Simulation summary

1. bare (0001) face of ruthenium, reaction [C4H9S]* + MoCl5 → Cl* + [C4H9S]MoCl4 at a full inhibitor layer of butanethiol (bound by BuSH → C4H9S* + ½ H2; 5.7 per nm²), less one molecule per cell,, slab cell with a surface area of 1.57 nm²: r2SCAN+rVV10 (remark: not checked against measurements; from a constrained structure, not a true saddle; the top may be a constrained point on the way into the layer) TS energy relative to separated reactants -1.66 eV
2. amorphous InGaZnO4 of low density (5.24 g/cm³), mean spectrum of 8 random O atoms, defect-free, quenched sample 4, 1 eV broadening, energy scale calibrated to ZnO's measured peak: LAK with a full core hole on r2SCAN geometries (remark: such values missed their lab check; a learned potential made the glass) O K-edge onset energy (σ = 0.25 Mb) 531.87 eV, centroid energy of the O K-edge absorption spectrum between 528 and 548 eV 538.46 eV, E_peak of the O K-edge absorption (single peak) 533.9 eV
3. dissociation step *Ti(NH2)(HI) → *Ti(NH2) + *HI on the (100) facet of TiN terminated by both N and Ti: harmonic transition-state theory on r2SCAN+rVV10//rev-vdW-DF2 (remark: the same calculation in rev-vdW-DF2 missed its lab check on barriers) log10(k_f/s⁻¹) at 200 °C 6.7, log10(k_f/s⁻¹) at 300 °C 7.9, log10(k_f/s⁻¹) at 400 °C 8.8
4. PF3 adsorbed on Si-terminated PtSi(011) (axes b < a < c): r2SCAN+rVV10//rev-vdW-DF2 (remark: the same calculation in rev-vdW-DF2 missed its lab check) ΔE_ads (negative for stable adsorption) -0.71 eV, ΔE_form with HF, PH3 and H2 gases as the energy reference -2.11 eV
5. gas-phase reaction W(NtBu)2I2 → W(NtBu)2I + I: ωB97M(2)//PBE0-D3(BJ) bond dissociation energy at 298 K (as an enthalpy) 326.8 kJ mol⁻¹
6. otherwise hydrogen-terminated Si(001) 2x1 surface, reaction SnH4(g) → SnH3* + H* (dissociative adsorption; SnH3 goes to the Ge atom and H to the Si atom) at the two atoms of one dimer (bare Si and bare Ge), lateral cell area of 2.36 nm²: r2SCAN+rVV10 d(Sn–Ge) at the TS (bond formed) 3.28 Å, d(H–Si) at the TS (bond formed) 1.62 Å, d(Sn–H) at the TS (bond cleaved) 1.93 Å, lower bound on the imaginary vibrational wavenumber of the transition state 43 cm⁻¹
7. aqueous cleavage of the Si-H bond of Si(SiH3)(PH2)(OH)-H (a cluster model of silicon with phosphorus) by F⁻, 3 additional explicit water molecules, 1 M etchant, associative mechanism: ωB97M-V/SMD//B3LYP-D4 (remark: this method missed its lab check) Gibbs free energy of association of the separated reactants into the reactant complex at 25 °C 20.2 kJ mol⁻¹, ΔG of TS1 for Si-F bond formation at 25 °C with respect to the separate reactants 40.8 kJ mol⁻¹, G_rel of the 1st intermediate (adduct, T = 25 °C, referenced to separated reactants) 24.0 kJ mol⁻¹, relative Gibbs energy ΔG of INT2 (bond cleaved, incoming group bound to the central atom, 25 °C, separated reactants as zero) 81.7 kJ mol⁻¹, Gibbs free energy of TS3 (2 H transfers) relative to the separated reactants at 25 °C 81.9 kJ mol⁻¹, ΔG of the product complex vs. separated reactants (25 °C) -48.2 kJ mol⁻¹
8. RuCp2 adsorbed on Al-terminated RuAl(100) precovered with 5.0 C2H5 per nm², lateral cell area: 1.61 nm²: rev-vdW-DF2 maximum Ru–C bond distance in the adsorbate 2.19 Å, C–C bond length in the adsorbate 1.43 Å
9. tetragonal ZrO2:La,Ta (P42/nmc, 6.25% La and 6.25% Ta relative to all cations), epitaxially strained to the (001) plane of the polar phase at 0% biaxial strain, in its own lowest-energy orientation, single Zr28La2Ta2O64 SQS: r²SCAN (remark: not checked against measurements) one third of the trace of the optical dielectric tensor 5.03
10. 4H-silicon carbide [P63mc], substitutional zinc impurity at the carbon site, 4H, C(h) site, neutral charge state, 2 unpaired electrons, directionally averaged: HSE06 (partly with r2SCAN force constants) + T-matrix and Boltzmann transport (remark: the same calculation in r2SCAN missed its lab check; leaves out scattering by the defect's spin or reorientation; may not be converged in the phonon mesh; from a small supercell, whose images affect the defect strongly) lattice thermal conductivity (LTC) with 1 × 10^17 defects/cm^3 at room temperature 465 W/m·K, lattice component of the thermal conductivity at room temperature with 1 × 10¹⁸ defects per cm³ 424 W/m·K, phonon contribution to the thermal conductivity at room temperature with 1 × 10¹⁹ defects per cm³ 297 W/m·K, lattice heat conductivity for 1 × 10²⁰ defects per cubic centimetre at room temperature 138 W/m·K
11. crystalline InGaZnO4 (R3m) at a substitutional Nb doping level of 1.4×10²¹/cm³ (In-site fraction 11.1%), periodically doped crystal, Ga and Zn segregated by layer, neutral dopants in a C_s configuration, cell held at the pristine r2SCAN size and shape, no spin-orbit interaction: HSE06 on r2SCAN geometries (remark: not checked against measurements; another form is close in energy, and other methods may prefer it) energy shift upon doping of the lowest majority-spin level of the split conduction band minimum -0.516 eV, lowest majority-spin CBM sublevel spectral weight 12 %, energy shift upon doping of the second-lowest majority-spin level of the split conduction band minimum -0.012 eV, spectral weight of the second-lowest level into which the conduction band edge splits (majority spin) 86 %
12. OH-covered monoclinic HfO2(-111) (2.3 terminal OH nm⁻², 2.3 bridging OH nm⁻²), band of the skeletal bend at C bonded to Mo and O (mixed with the skeletal bend at Mo bonded to five C and O; skeletal bend at O bonded to C and Hf; the highest in wavenumber of 3 such; 2 modes per cell) at the reacting site after the step Mo(CO)6 → Mo(CO)5* + CO, A_cell = 1.3 nm²: PBEsol (remark: such values missed their lab check in r2SCAN+rVV10; the product may have lower forms) intensity-weighted band centre (harmonic) 535 cm⁻¹
13. amorphous SiO2 on amorphous InGaZnO4 (model 2), Si atom (bonded to 4 O at 1.57 to 1.77 Å; 2.1 Å from the defect's centre; 5.9 Å into the amorphous SiO2 from the interface) at an O vacancy (charge +2; 4.4 Å into the amorphous SiO2 from the interface) in a stack: HSE06 ΔSCF (remark: atoms' shifts narrowly missed their lab check; one small model of the interface; not converged with the cell's size; the frozen core made Si's shifts 12% too large in test molecules) Si 2p CLS vs. mean BE inside defect-free a-SiO2 2.43 eV
14. an isolated pair of neutral Ni and Re atoms, lowest electronic state found, spin-unrestricted: scalar-relativistic r2SCAN net number of unpaired electrons at 0.8 Å 3, net number of unpaired electrons at 0.9 Å 3, net number of unpaired electrons at 1 Å 3, net number of unpaired electrons at 1.1 Å 3, net number of unpaired electrons at 1.2 Å 3, net number of unpaired electrons at 1.3 Å 3
15. pseudomorphic Nb/Pt(110), 2 ML film: r2SCAN+rVV10 (remark: the program warned about an electronic state; the slab's magnetism may be an artefact) WF 3.85 eV, minimum first-layer–substrate Pt distance 2.71 Å, net atomic charge from Bader analysis, per first-layer atom 0.82 e, absolute Hirshfeld spin moment per atom of the top layer 0.33 Bohr magnetons, d-band centre of the outermost atomic layer, referenced to the Fermi energy 0.76 eV
16. amorphous multicomponent oxide with In, Ga and Zn cations in a mole ratio of 4:2:3, O atom (bonded to 2 In and 1 Ga; 3.37 Å from the defect) at an O vacancy (charge +2; the missing O was bonded to 2 In, 1 Ga and 1 Zn; nearest metals Ga at 2.0 Å, In at 2.1 Å, In at 2.5 Å, Zn at 2.6 Å and Zn at 3.2 Å): r²SCAN (remark: not checked against measurements; a learned potential made the glass; without the cell's charged background, about 0.2 eV higher per unit of positive charge; with the core hole its sign may differ) initial-state O 1s core-level binding energy shift relative to the O average in the defect-free film 0.26 eV, initial-state contribution to the O 1s binding energy shift, referenced to the same atom with no defect present 0.11 eV